crystal & space group & system & functional & remark & result \\
\hline
γ-Si3N4 & Fd-3m & +4.5% uniaxial strain along [111], other dimensions held & PBEsol & - & elastic strain energy 36.43 meV/atom; applied uniaxial stress (σ > 0 for tension) 30.35 GPa \\
CaZn5As4 & P-3m1 & - & PET-MAD-S 1.6 (machine-learned potential) & - & E$_{f}$ -0.45 eV/atom \\
MgCuAl & Imma & - & PBEsol & - & E$_{f}$ -0.19 eV/atom \\
tetragonal TiNbMo$_{6}$ & P4/mmm & - & PBEsol & without LO-TO splitting & highest phonon wavenumber at q = 0 (without LO–TO splitting) 299 cm^-1 \\
monoclinic HfNbVN$_{3}$ & Cm & - & PBEsol & - & density of states within about 0.2 eV of the Fermi energy 0.548 states/eV per atom; shear modulus (VRH average) 184.7 GPa; Young's modulus E in the Hill approximation 459.9 GPa; ħω_p (directional average) 2.952 eV; product of resistivity and electron mean free path, averaged over directions 15.54 10⁻¹⁶ Ω m²; Poisson's ratio (Hill) 0.245 \\
cubic Ba$_{2}$RuInO$_{6}$ & Fm-3m & - & AM05 & not the ground state & magnetization M 0.30 μB per atom \\
rhombohedral TaNbCo$_{3}$Cu & R3m & +3% biaxial strain in the (0001) plane, other dimensions held & HSE06 & - & density of states within about 0.2 eV of the Fermi energy 0.424 states/eV per atom; elastic strain energy 33.81 meV/atom; average in-plane stress (tensile positive) 13.18 GPa \\
hexagonal Mg$_{4}$SnC$_{2}$Sb & P-6m2 & - & PBEsol & without LO-TO splitting & highest phonon wavenumber at q = 0 (without LO–TO splitting) 501 cm^-1 \\
monoclinic Bi$_{6}$S$_{2}$Se$_{2}$Te$_{5}$ & C2/m & - & r2SCAN+D3(BJ) & - & mass per unit volume 7.261 g/cc; nearest-neighbor distance averaged over all atoms 2.926 Å; a-axis lattice constant 22.03 Å; lattice parameter b 4.248 Å; lattice constant c 10.67 Å; angle β between the conventional lattice vectors a and c 104.5 degrees \\
tetragonal MgSiSb$_{2}$ & I-42d & - & AM05 & - & calculated band gap E$_{g}$ 0.94 eV \\
monoclinic In$_{4}$AlAs$_{2}$Sb$_{3}$ & Cm & - & r2SCAN & - & mean interatomic distance between indium and its 4 nearest neighbouring atoms 2.756 Å \\
tetragonal SrAg$_{3}$Ga & I4mm & - & PBEsol & - & average volume per atom 22.0 Å^3/atom \\